How well do first-principles methods describe ZrS2 (P-3m1)?

Lattice thermal conductivity at 300 K
- calculated, Boltzmann equation in PET-MAD, on a structure that the potential relaxed and DFT didn't, by the Boltzmann equation in a learned potential: 9.8 W/(m K)
- measured: 2.22 W/(m K) (thermal conductivity)